Calculated properties

With GGA-PBEsol, we obtain for SrZrO3 in its perovskite form ((001) film at -3% biaxial strain, space group P21/m, pseudocubic axes a ≤ b) (remark: the same calculation in r2SCAN+rVV10 missed its lab check; r2SCAN+rVV10 missed a lab check of how strain shifts anatase's soft mode) a soft-mode frequency along a of 131 cm-1, a soft-mode frequency along b of 141 cm-1, a soft-mode frequency along c of 87 cm-1, a soft-mode share of the ionic permittivity along a of 0.18, a soft-mode share of the ionic permittivity along b of 0.15 and a soft-mode share of the ionic permittivity along c of 0.30.

With GGA-PBEsol, we obtain for a perovskite-type SrTiO3/BaZrO3 superlattice with (111) interfaces (3 and 1 cation planes in turn, stress-free, space group P1, pseudocubic axes a ≤ b ≤ c) (remark: the same calculation in r2SCAN+rVV10 missed its lab check; functionals disagree on how polar it is; the cell is polar, so this may be a frozen ferroelectric's response; its symmetry isn't settled; omits the quantum motion that keeps real SrTiO3 non-polar) a soft-mode frequency along a of 32 cm-1, a soft-mode frequency along b of 28 cm-1, a soft-mode frequency along c of 28 cm-1, a soft-mode share of the ionic permittivity along a of 0.23, a soft-mode share of the ionic permittivity along b of 0.11 and a soft-mode share of the ionic permittivity along c of 0.37.

With GGA-PBEsol, we obtain for a perovskite cell of 8 CaTiO3 units with 7 of its titanium atoms replaced by zirconium (one quasi-random cell, stress-free, space group P-1, pseudocubic axes a ≤ b ≤ c) (remark: the same calculation in r2SCAN+rVV10 missed its lab check) a soft-mode frequency along a of 50 cm-1, a soft-mode frequency along b of 96 cm-1, a soft-mode frequency along c of 93 cm-1, a soft-mode share of the ionic permittivity along a of 0.27, a soft-mode share of the ionic permittivity along b of 0.23 and a soft-mode share of the ionic permittivity along c of 0.11.

Calculations on anatase-phase TiO2 in which 1 Sc and 1 V replace Ti atoms in a cell of 16 formula units (lowest arrangement found, stress-free, space group P1, the ideal anatase cell's axes a ≤ b) with GGA-PBEsol (remark: the same calculation in r2SCAN+rVV10 missed its lab check; the cell is polar, so this may be a frozen ferroelectric's response) yield a soft-mode frequency along a of 244 cm-1, a soft-mode frequency along b of 233 cm-1, a soft-mode frequency along c of 312 cm-1, a soft-mode share of the ionic permittivity along a of 0.12, a soft-mode share of the ionic permittivity along b of 0.13 and a soft-mode share of the ionic permittivity along c of 0.13.